Simulation summary

Task: estimate the HSE06 result for InAlSbAs [P3m1, No. 156].
Answer: theoretical band gap E_g 0.63 eV

Task: estimate the rev-vdW-DF2 result for Ti₃SnSe₃Te₅ [P3m1, No. 156].
Answer: theoretical band gap E_g 0.00 eV

Task: estimate the LDA result for BaZrHf₂O₇ [C2, No. 5].
Answer: theoretical band gap E_g 3.53 eV

Q: What does WC give for AgAl₅ [P3̄m1, No. 164]?
A: The theoretical band gap E_g is 0.00 eV.

Q: What does HSE06 give for Mg₂PSb₃ [Cmc2₁, No. 36]?
A: The theoretical band gap E_g is 0.67 eV.

Task: estimate the optB88-vdW result for W2Mo2Se3Te5 [P3m1].
Answer: theoretical band gap E_g 0.58 eV

Q: What does WC give for wurtzite copper(I) hydride (under biaxial strain of -2.4% in the (0001) plane)?
A: The theoretical band gap E_g is 0.19 eV.

Q: What does HSE06 give for MgCu2SiS4 [Pmn21] (-0.75% biaxial strain in the (100) plane)?
A: The theoretical band gap E_g is 3.12 eV.
As measured, unstrained MgCu2SiS4 (orthorhombic, Pmn21) has a band gap of 3.2 eV.

Q: What does PBEsol+DMFT give for MoIr₂Co [Ama2, No. 40] (uniaxial strain ε = +3% along [100])?
A: The theoretical band gap E_g is 0.00 eV.

Q: What does HSE06 give for Ba3IrO6 [C2/m] (+1.2% biaxial strain in the (010) plane)?
A: The theoretical band gap E_g is 1.67 eV.

Task: estimate the HSE06 result for Sn₇C [Pm, No. 6].
Answer: theoretical band gap E_g 0.00 eV

Q: What does PBEsol give for Mg₂In₃GaO₈ [R3̄m, No. 166]?
A: The theoretical band gap E_g is 1.96 eV.